First-principles data

HfZrCl8 (P-1, #2), periodic 2/2 multilayer by r²SCAN+D3(BJ) (remark: doubtful) -> CBM effective mass 4.72 m_0
InBN2 (P3m1, #156) by DFT (PBE) -> CBM effective mass 0.16 m_0
MgZnTe2 (P-4m2, #115) by DFT (PBEsol) -> CBM effective mass 0.13 m_0
SnSiO4 (F-43m, #216) by DFT (PBEsol) -> CBM effective mass 0.48 m_0
Mo2W2S4Se3Te (Pm), 1 + 1 superlattice by r²SCAN+D3(BJ) (remark: doubtful) -> CBM effective mass 0.53 m_0
ScInO3 (P3m1), 1 + 1 superlattice by DFT (PBEsol) -> CBM effective mass 0.34 m_0
HfZrSn2O8 (P2_1, #4), periodic 2/2 multilayer by r2SCAN meta-GGA -> CBM effective mass 0.43 m_0
TiSi2C3 (P63mc) by DFT-LDA -> CBM effective mass 0.86 m_0
LiAsSe2 (Cm, #8) by DFT (PBEsol) -> CBM effective mass 0.09 m_0
ZnCdC2O6 (R32, #155), periodic 2/2 multilayer by DFT (PBEsol) -> CBM effective mass 0.71 m_0
zirconium tetrachloride (P2/c, #13) by PBE+D3(BJ) (remark: doubtful) -> CBM effective mass 3.11 m_0
LaLuTa2O8 (P-1, #2), periodic 2/2 multilayer by DFT (PBE) (remark: doubtful) -> CBM effective mass 1.64 m_0
silver tantalate (R-3c, #167) by LAK -> CBM effective mass 0.50 m_0
zinc-blende gallium nitride by DFT (PBE) -> CBM effective mass 0.13 m_0 [measured: electron mass 0.15 m_e (zincblende, band edge)]
tungsten sulfoselenide (P-6m2, #187), periodic 2/2 multilayer by DFT (PBE) (remark: doubtful) -> CBM effective mass 0.43 m_0
Mo4S4Se3Te (Pm, #6) by rev-vdW-DF2 (remark: doubtful) -> CBM effective mass 0.71 m_0
ZrSnS2Se2 (P3m1) by DFT-LDA -> CBM effective mass 0.47 m_0
K4Cl2IBr (P2/m, #10), periodic 1/1 multilayer by DFT-LDA -> CBM effective mass 0.37 m_0
ZrSnGeSiO8 (Pm, #6), periodic 2/2 multilayer by DFT (PBEsol) -> CBM effective mass 0.35 m_0
Zn4TeSSe2 (P3m1), 2 + 2 superlattice by r2SCAN meta-GGA -> CBM effective mass 0.15 m_0
lithium tantalate (R-3c, #167) by DFT (PBEsol) (remark: doubtful) -> CBM effective mass 0.62 m_0
Tl2Al2SSe3 (P3m1, #156) by PBE+D3(BJ) -> CBM effective mass 0.10 m_0
ZrSnSSe3 (P3m1), 1 + 1 superlattice by GLLB-SC -> CBM effective mass 0.42 m_0
AlGaN2 (P-4m2, #115), periodic 2/2 multilayer by r2SCAN meta-GGA -> CBM effective mass 0.25 m_0